Simulation summary

formula, symmetry, system, method, remark, result, experiment
AsI3, -, "Cd substituting for As in a sheet, 1 in 8", DFT-PBEsol, -, lattice constant a 7.069 Å; height between the outermost atoms 3.438 Å; mean distance from the doped site to its 6 nearest neighbours 2.940 Å; change in area per atom -0.663 %, -
Ti2SrPbO6, "P4mm, tetragonal", "Bi_Sr, 1 in 4", DFT-PBE, -, substitution energy 4.94 eV, -
Sb2Se2Te, "R3m, rhombohedral", "2D slab, 1 layer", PBE+D3(BJ), -, cleavage energy 0.47 J/m², -
Ni3Co3Fe2, "P-4m2, tetragonal", -, EAM (force field), -, bulk modulus 160 GPa, -
NbWO4, P-6m2, "Sb substituting for W, under +1.5% of biaxial strain in the (0001) plane, 1 in 4", DFT-r2SCAN, doubtful, density of states within about 0.4 eV of the Fermi level 0.434 states/eV per atom, -
InGaN2, Cm, "Ge substituting for Ga (site 2 of 3), 1 in 9", PBEsol+D3(BJ), doubtful: it includes the strain energy of another functional's geometry, substitution energy 1.31 eV, -
SbGaSe2Te, -, 2D slab, DFT-PBEsol, doubtful, ionization energy 4.41 eV, -
Al4P2SbAs, "Pm, monoclinic", -, SevenNet-l3i5 (machine-learned potential), -, energy of mixing from Al2PAs and Al2PSb in the R3m structure 16.55 meV/atom, -
MoW2NbSe8, "Pmm2, orthorhombic", "neutral Mo_Se (next to 1 Nb and 2 W), 24-atom cell, from the pure elements", PET-MAD-S 1.6 (machine-learned potential), doubtful: it includes the strain energy of another functional's geometry, formation energy 4.14 eV, -
monoclinic sodium hydroxide, "P21/m, monoclinic", "neutral V_O, 24-atom cell", DFT-PBE, -, theoretical widest gap near the Fermi level 3.607 eV; theoretical gap between filled and empty levels 3.607 eV, -
Pt2GeSi, P21/m, "(010) surface, 3.7 Å film", DFT-PBE, -, work function 4.81 eV, -
silver copper sulfide, "Cmcm, orthorhombic", "(0 1 0) surface plane, 6.7 Å film", DFT (LDA), -, surface energy 0.55 J/m², -
Ru2ThB2, "Fddd, orthorhombic", "(0 0 1) surface plane, 7.5 Å film", DFT-r2SCAN, -, mean distance to the nearest neighbour 2.185 Å; distance between the film's outermost nuclei 6.868 Å; shortest distance between two atoms 1.975 Å, -
W3Mo2, Fmmm, -, DFT-PBEsol, -, lattice constant a 3.142 Å; lattice constant b 4.444 Å; lattice constant c 22.25 Å; density 15.90 g/cm³; mean distance to the nearest neighbour 2.716 Å; shortest distance between two atoms 2.709 Å, -
B20 nickel monosilicide, "P213, cubic", "neutral V_Si, 32-atom cell", DFT-r2SCAN, -, density of states within about 0.4 eV of the Fermi level 0.297 states/eV per atom, -
CaBeZnGe2, P4/nmm, "(100) surface, 6.1 Å film", DFT (LDA), -, work function 4.43 eV, -
NbMoB4, Pmmm, "neutral B vacancy (site 1 of 2), 24-atom cell", DFT-PBEsol, -, mean outward shift of the defect site's first shell of neighbours -0.002 Å; largest shift of a host atom 0.077 Å, -
ZnMg2Cd3Te6, "P31m, trigonal", -, DFT-PBEsol, -, volume 32.8 Å³ per atom, -
silica, "I4/mcm, tetragonal", "B_Si, 1 in 8", RPBE+D3, -, net spin moment of the cell 0.999 μB; largest spin moment on one atom 0.131 μB, -
Sn2GeS2Se4, -, "As_Se (site 1 of 4) in a sheet, 25% As", DFT-HSE06, doubtful, work function 4.30 eV, -
platinum disulfide, "P-3m1, trigonal", "2D slab, 2 layers", PBE+D3(BJ), -, electron affinity 4.71 eV, -
cadmium oxide, -, "thin (110)-oriented layer, about 9 Å thick", DFT-r2SCAN, -, electron affinity 5.13 eV, -
BaSeS, "Cc, monoclinic", "(0 1 0) surface plane, 7.4 Å film", PBE0@PBE, -, ionization energy 4.81 eV, -
rock-salt hafnium carbide, -, "(0 0 1) surface plane, 13.9 Å film", DFT-PBEsol, -, surface energy 1.95 J/m², "HfC (phase not stated): mean surface energy = 1.825 J/m² (1773 K, multiphase equilibrium)"
calcium oxide, -, "(0 0 1) surface plane, 14.5 Å film", HSE06@PBE, -, electron affinity 1.01 eV, CaO (Fm-3m): electron affinity = 0.8 eV (approximate)
MoTaS4, "P-6m2, hexagonal", "As_S (next to 3 Ta), 1 in 16", rev-vdW-DF2, -, density of states within about 0.4 eV of the Fermi level 0.372 states/eV per atom, -
AlGaN2, "P3m1, trigonal", "(11-20) surface plane, 6.3 Å film", HSE06@PBE, -, theoretical band gap 3.39 eV, -
SnGeSi, "C2/m, monoclinic", -, DFT-PBEsol, -, volume 25.3 Å³ per atom, -
HfSiC2, "P3m1, trigonal", "neutral C_Si (site 2 of 3), 36-atom cell", DFT-PBE, -, mean outward shift of the defect site's first shell of neighbours -0.223 Å; largest shift of a host atom 0.290 Å, -
WSSe, "P-6m2, hexagonal", "neutral Se_S, 24-atom cell, from the pure elements", optB88-vdW, doubtful: it includes the strain energy of another functional's geometry, formation energy 0.83 eV, -
ReNa2I3Br3, -, 2D slab, MACE-MPA-0 (machine-learned potential), doubtful: the cell and its end members may not have kept one structure, energy of mixing from Na2ReI6 and Na2ReBr6 as such sheets -1.090 meV/atom, -
zinc-blende AlP, F-43m, "(110) surface, 5.8 Å film", DFT-r2SCAN, -, ionization energy 5.79 eV, -